DFT results

* ZrI2 (Pmn21), temperature: 900, bands: hse06, carriers: holes, doping: 19: AMSET without the carriers' screening of phonons (r2SCAN's bands fitted to HSE06's, with spin-orbit coupling) p-type carrier mobility at 900 K computed with AMSET 10 cm²/Vs, AMSET-calculated p-type mobility at 900 K along the axis with the second-highest mobility 8 cm²/Vs, relative contribution of polar optical phonons to hole scattering in the pure crystal at 900 K 64 %, polar optical phonon scattering rate of holes in the pure crystal at 900 K 73.4 per ps, hole drift mobility μ computed using AMSET at a carrier density of 10¹⁹ cm⁻³ and 900 K 7 cm²/Vs, hole conductivity σ$_{p}$ from AMSET (10¹⁹ holes/cm³, 900 K) 20 S/cm